Calculated properties

We ran ωB97M-V//ωB97X-D3(BJ) on the gas-phase ion-pair formation e⁻ + Si(OMe)3(dmp) → Si(OMe)3⁻ + dmp⁺ (rearranged) + e⁻ (dmp: 3-dimethylaminopropyl) (remark: not checked against measurements) and found that its 0 K thermochemical limit for the reaction is 7.54 eV.
We ran r2SCAN on Au at the bcc Mo Σ9 (221)[1-10] symmetric tilt GB (Mo substitutional site, 2.3 Å off the boundary plane, 1 solute/0.89 nm²) (remark: this method missed its lab check) and found that its E_seg relative to a substitutional site in bulk Mo (negative if bound) is -1.00 eV.
When indium diffusion along the CSL heterointerface of Cu(111) and N-terminated TaN(0001) in the WC structure (commensurate 4:3 interface supercell, rotated 30°, TaN strained -0.6%/-0.6%) is calculated with RPBE (remark: the same calculation in r2SCAN missed its lab check; an idealized interface), the segregation energy, E_seg, with respect to the most stable bulk site in Cu (negative for attraction) is -0.10 eV.
When an O atom (bonded to 2 Ga and 1 Zn at 1.83 to 1.98 Å) (the higher in coupling of 2 such) in amorphous GaZnO_x (Ga/Zn = 1/1) (sample 6, generated by quenching, no defect introduced) is calculated with LAK on r²SCAN geometries (remark: such values missed their lab check; a learned potential made the glass), the oxygen-17 quadrupolar coupling C_Q is 4.54 MHz.
When interstitial H near the interface of ZrO2/SiO2 on Si(001) (1.4 Å into the amorphous SiO2 from interface 2, the first interface of SiO2 with ZrO2, bonded to 1 O at charge +1, bonded to 3 Zr at charge -1) is calculated with HSE06 (remark: one site in one model; its depth differs with its charge; this method missed its lab check; includes rebonding), the mass-weighted structural difference between the equilibrium geometries in charge states +1 and -1 is 11.4 amu^½ Å.
We ran r2SCAN on m-ZrO2 in P21/c co-substituted on the anion sublattice by N (3.12%) and Cl (3.12%) (Zr32O60N2Cl2 cell at its equilibrium lattice parameters) (remark: not checked against measurements) and found that its mean electronic dielectric constant is 5.00.
When a free-standing (001) film of 6 cation layers cut from monoclinic (P21/c) Hf0.5Zr0.5O2 (Hf and Zr in alternate planes, 2×1 cell, bare, doped with 1 Mg for Hf and 1 O vacancy per 53 Å² cell, dopants in the middle layers) is calculated with r²SCAN+rVV10 (remark: not checked against measurements), the mean bond-vector displacement upon doping in cation plane 1, counted from the undoped film's higher-vacuum-level face is 0.25 Å, the mean bond-vector displacement upon doping in cation plane 2, counted from the undoped film's higher-vacuum-level face is 0.32 Å, the mean bond-vector displacement upon doping in cation plane 3, counted from the undoped film's higher-vacuum-level face is 0.49 Å, the mean bond-vector displacement upon doping in cation plane 4, counted from the undoped film's higher-vacuum-level face is 0.24 Å, the mean bond-vector displacement upon doping in cation plane 5, counted from the undoped film's higher-vacuum-level face is 0.09 Å and the mean bond-vector displacement upon doping in cation plane 6, counted from the undoped film's higher-vacuum-level face is 0.05 Å.
When the removal of one surface atom as Si(g) on initially clean Si(100)-p(2×2) with buckled dimers after adsorption of 6.8 S atoms per nm² (A = 1.18 nm² per surface cell) is calculated with HSE06//r²SCAN+rVV10 (remark: not checked against measurements; a rebuilt layer, which a real surface needn't reach; an upper bound), the ΔE_removal at the most favorable site found, with any ligands drawn from the surface is 5.80 eV.
When an In atom (bonded to 6 O at 2.09 to 2.53 Å) in amorphous 1:3:6 indium-gallium-zinc oxide (sample 5, generated by quenching, no defect introduced) is calculated with r²SCAN with semicore states (remark: such values missed their lab check, which had only other elements; a learned potential made the glass), the ¹¹⁵In nuclear quadrupole coupling constant (C_Q) is 297 MHz.
We ran HSE06 on the Ga–Si complex (Ga_Ge–Si_Ge) in rutile germanium(IV) oxide (charge 0, spin 1/2, about Cs symmetry, nucleus: Ge with 6 O at 1.87 to 1.92 Å, 4.27 Å from the atom with the most spin, mean of 2 alike) (remark: the isotropic part lacks core polarization) and found that its ⁷³Ge hyperfine principal value A_1 (ordered by increasing magnitude) is 1.63 MHz, its principal HFCC A(⁷³Ge), intermediate in magnitude is 1.93 MHz and its ⁷³Ge A-tensor eigenvalue of largest magnitude is 1.95 MHz.
We ran RPBE//r²SCAN+rVV10 on the etch step (*O)SiF3 + HF(g) → *OH + SiF4(g) (HF breaking the last Si-O back bond, with a neighbouring group of the surface as the proton's relay; once the site has reacted with 2 HF) on a-SiO2 with a free-OH surface coverage of 1.4 groups/nm² (Si site with initial Si-F bond lengths of 1.56, 1.57 and 1.58 Å and Si-O of 1.59 Å, cleavage of the 1.59 Å bond, 1.45 nm² surface cell) (remark: r2SCAN+rVV10 missed its lab check on barriers; a higher saddle may lie on the way; one patch of a glass that a learned potential made; one site of one small amorphous model; the saddle covers only a later part of the step; the surface is metastable, as it has a lower form) and found that its reaction barrier measured from the adsorbed initial state is 1.75 eV and its E(TS) − E(separated reactants) is 1.60 eV.
When the Pt interstitial (Pt_i) in beta-trisilicon tetranitride [P63/m] (charge state 0, orientational average) is calculated with PBEsol (partly with r²SCAN force constants) + T-matrix and Boltzmann transport (remark: the same calculation in r2SCAN missed its lab check; may not be converged in the phonon mesh; the change in the bonds probably reaches beyond the atoms calculated; this method makes the pure crystal's conductivity far too high; a defect's relative effect may be much too large), the concentration of defects at which the phonon thermal conductivity at 300 K falls by 10% is 5.7e+18 cm^-3 and the concentration of defects at which the phonon thermal conductivity at 300 K falls by 50% is 9.9e+19 cm^-3.